Calculated properties

* Pca2₁ ZrO2 with 6.25% Mg on cation sites, compensated by vacancies on 3.12% of O sites, (001) layer biaxially strained by +2%, one Zr30Mg2O62 quasirandom cell, no configurational averaging: r2SCAN+rVV10 average polar anion displacement relative to the fluorite structure 0.217 Å